First-principles data

With r²SCAN+U, we obtain for Zn$_{2}$Ni$_{2}$O$_{5}$ (space group Cm) a density ρ of 6.15 g/cc, an energy relative to competing phases of 50 meV atom⁻¹ and an electronic density of states at the Fermi level N(E$_{F}$) of 0.14 per eV per atom. Calculations on MnVI$_{4}$ (space group Fdd2) with r²SCAN+U+rVV10 yield a magnetic moment per atom of 0.0 μ_B/atom. With DFT-r2SCAN, we obtain for Ca$_{4}$AuSb$_{3}$ (space group I-42d) a magnetic moment per atom of 0.0 μ_B/atom. With r²SCAN+rVV10, we obtain for Fe$_{2}$PdS$_{4}$ (space group Fd-3m) a cell volume per atom of 16 Å^3/atom. With DFT-r2SCAN, we obtain for In$_{4}$B (space group P4/mmm) a calculated VBM–CBM gap of 0.0 eV. With r²SCAN+rVV10, we obtain for Sc$_{3}$TiMnP$_{5}$ (space group P3m1) a density ρ of 3.77 g/cc, an energy relative to competing phases of 36 meV atom⁻¹, a cohesive energy E$_{c}$ of 5.25 eV per atom and an electronic density of states at the Fermi level N(E$_{F}$) of 0.26 per eV per atom. Calculations on SnWO$_{3}$ (space group P-1) (nonmagnetic calculation) with r²SCAN+rVV10 yield a calculated smallest direct gap of 0.62 eV. With DFT-r2SCAN, we obtain for 413 MAX phase AlTi$_{4}$N$_{3}$ an E$_{form}$ of -1.6 eV per atom. In the lab, WSi2 (I4/mmm) shows a shear modulus of 204 GPa and a Young's modulus of 468 GPa. With DFT-r2SCAN, we obtain for tetragonal WSi2 (space group I4/mmm) a rigidity modulus of 208.2 GPa and an elastic modulus (E) of 482 GPa. Experiment gives Al2O3 (phase not stated) a shear modulus of 162 GPa (ceramic, high purity). Experiment gives Al2O3 (rhombohedral, R-3c) a Young's modulus of 400 GPa (ceramic, 293 K). With DFT-r2SCAN, we obtain for aluminum oxide (Al$_{2}$O$_{3}$) (space group P2/m) a rigidity modulus of 54 GPa and an elastic modulus (E) of 138 GPa. With r²SCAN+DMFT at 600 K with a fixed double counting, we obtain for KNb$_{6}$Te$_{8}$ (space group P-3) a minimum of the magnetic-ion character at the VBM and at the CBM (DMFT, 0 if gapless or if the gap is set by a wide band) of 0.00 %. With r²SCAN+rVV10, we obtain for 2H-niobium diselenide(0001) surface a surface energy of 0.2 J m⁻². With r²SCAN+rVV10, we obtain for InMoN$_{2}$ (space group P-3m1) a cell volume per atom of 13 Å^3/atom. Calculations on PdTiO$_{2}$ (space group I-4) with r²SCAN+U yield a magnetic moment per atom of 0.0 μ_B/atom. Calculations on tungsten triselenide (WSe$_{3}$) (space group P6$_{3}$/mcm) with r²SCAN+rVV10 yield an E$_{form}$ of -0.1 eV per atom. Calculations on Li$_{2}$MnSn$_{3}$O$_{8}$ (space group R-3m) with r²SCAN with spin-orbit coupling in second variation yield an orbital magnetic moment of the most magnetic atom (r2SCAN) of -0.001 μB. Calculations on Mn$_{4}$Al$_{3}$Si$_{5}$ (space group P4mm) with DFT-r2SCAN yield a density ρ of 4.43 g/cc, an energy relative to competing phases of 80 meV atom⁻¹, a cohesive energy E$_{c}$ of 4.14 eV per atom and an electronic density of states at the Fermi level N(E$_{F}$) of 0.40 per eV per atom. With r²SCAN+rVV10, we obtain for elpasolite Cs$_{2}$KEuF$_{6}$ (remark: the magnetic order is undecided) a magnetic moment per atom of 0.6 μ_B/atom. Calculations on Co$_{2}$RuO$_{4}$ (space group Imma) with r²SCAN+U yield a largest atom-resolved magnetic moment of 2.56 μB, a net magnetization of 0.00 T and a FM stabilisation energy against the most favourable competing order of -49 meV per magnetic atom. With r²SCAN+rVV10, we obtain for Ag$_{3}$GaSnO$_{5}$ (space group P-1) (nonmagnetic calculation) a cell volume per atom of 13 Å^3/atom. With DFT-r2SCAN, we obtain for Fe$_{3}$Ru$_{4}$Ga (space group Im-3m) a cell volume per atom of 13 Å^3/atom. Calculations on germanium(IV) sulfide (GeS$_{2}$) (space group Cc) with DD-r²SCANH with spin-orbit coupling yield a DD-r2SCANH minimum direct gap minus fundamental gap of 0.00 eV. With DFT-r2SCAN, we obtain for TiTcO$_{4}$ (space group P2$_{1}$/c) a density ρ of 5.40 g/cc, an energy relative to competing phases of 6 meV atom⁻¹ and a cohesive energy E$_{c}$ of 6.21 eV per atom. Calculations on tellurite (tellurium dioxide) with DFT-r2SCAN yield a magnetic moment per atom of 0.0 μ_B/atom. Calculations on AlReO4 (space group C2/m) with DFT-HSE06 yield an E$_{form}$ of -2.2 eV per atom. Calculations on MnAl$_{2}$VS$_{5}$ (space group Pm) with DFT-HSE06 yield a calculated smallest direct gap of 1.76 eV. Calculations on AlVO$_{3}$ (space group R-3) with DFT-r2SCAN yield a cell volume per atom of 9 Å^3/atom. With DFT-r2SCAN, we obtain for tricobalt tetraselenide (Co$_{3}$Se$_{4}$) (space group P2$_{1}$/m) a magnetic moment per atom of 0.0 μ_B/atom. With DFT-r2SCAN, we obtain for Pd$_{3}$Ge$_{2}$O$_{5}$ (space group C2/m) a cell volume per atom of 11 Å^3/atom. With r²SCAN+D4, we obtain for FeVS$_{2}$Cl$_{2}$ (space group Cc) a cell volume per atom of 20 Å^3/atom. Calculations on titanium monohydride (TiH) (space group Fm-3m) with the relaxation of a second structure type (r²SCAN) yield a calculated Kohn–Sham gap change on transformation to the zincblende phase of 0.00 eV and a volume change on transformation to the zinc-blende structure of 11.0 %. With DFT-r2SCAN, we obtain for MnAg$_2$CO$_2$F$_6$ (space group P$\bar{1}$) an E$_{form}$ of -1.9 eV per atom.